Calculated properties

| crystal | symmetry | case | method | remark | largest on-site spin moment [μ_B] |
|---|---|---|---|---|---|
| MgSb2P2O10 | P1 | Ge substituting for P (site 1 of 2), 1 in 6 | HSE06 | doubtful | 0.189 |
| Na3CoO2 | No. 136 | - | r2SCAN | - | 1.739 |
| UTi2O6 | C2/m | (110) surface, 6.8 Å film | PBEsol | - | 1.456 |
| sinoite (Si2N2O) | - | Nb on the Si site, substitution level 1/16 | MS1 | doubtful: differences from other cells or methods may come from unequal k-meshes, smearings or other settings | 0.739 |
| K2P3 | No. 70 | Sr on the K site (8-fold site), substitution level 1/16 | DD-r2SCANH | - | 0.086 |
| tetragonal PbTiO3 | - | Ga on the Pb site, 25% Ga substitution | PBEsol | doubtful: two programs disagree under PBEsol | 0.363 |
| Co2Pt5Ni5 | No. 12 | Ga on the Pt site (next to 8 Ni and 4 Pt), substitution level 1/15 | HSEsol | - | 2.310 |
| VH4O2Cl2 | No. 12 | - | AM05 | not the ground state | 2.707 |
| MoCoSi | F-43m | Ni substituting for Co, 1 in 8 | PBEsol | - | 0.000 |
| Ni2Ge3O8 | C2/m | (100) surface, 9.4 Å film | PBEsol | - | 1.560 |
| Rb2FeSe2O6 | No. 166 | - | r2SCAN+rVV10 | - | 3.598 |
| NaTi2Cl6 | No. 162 | - | MGGAC | - | 1.289 |